| compound | space group | case | functional | remark | result |
|---|---|---|---|---|---|
| CH3N3O2Se | P-1, No. 2 | -0.8% biaxial strain in the (010) plane | r2SCAN+D3(BJ) | - | elastic strain energy 0.130 meV/atom; average in-plane stress (tensile positive) -0.216 GPa |
| ε-indium monoselenide | - | +1.2% uniaxial strain along [11-20] | MACE-MPA-0+D3(BJ) (machine-learned potential) | - | elastic strain energy 0.720 meV/atom; uniaxial normal stress (compression negative) 0.627 GPa |
| CrIr3 | P63/mmc | +0.75% uniaxial strain along [0001] | LDA | doubtful | elastic strain energy 1.379 meV/atom; uniaxial normal stress (compression negative) 4.688 GPa |
| ordered Sn0.5Ge0.5S0.5Se0.5 | P21/m, No. 11 | +1% biaxial strain in the (001) plane | r2SCAN+rVV10 | - | elastic strain energy 1.109 meV/atom; average in-plane stress (tensile positive) 0.822 GPa |